Calculated properties

At the MACE-MPA-0 (machine-learned potential) level, a neutral Se vacancy (site 2 of 3) in WMo3S5Se3 (space group Cm) (24-atom cell, from the pure elements) (remark: doubtful: it includes the strain energy of another functional's geometry) shows an energy of formation of 1.91 eV.